{"compound": "PZT 50/50", "space_group": "Cm", "method": "BLYP", "hole mass (harmonic mean over directions) [m_e]": 0.625}
{"compound": "NaLiB2O4", "space_group": "I-4", "system": "-3.6% [110] uniaxial strain", "method": "SCAN", "remark": "doubtful", "hole mass (harmonic mean over directions) [m_e]": 4.000}
{"compound": "Y2Sc2InGa2N7", "space_group": "Imm2", "method": "r2SCAN", "hole mass (harmonic mean over directions) [m_e]": 0.467}
{"compound": "Sr2ZrSnO6", "space_group": "P4/m", "system": "+2% biaxial strain in the (001) plane", "method": "PBE", "hole mass (harmonic mean over directions) [m_e]": 1.191}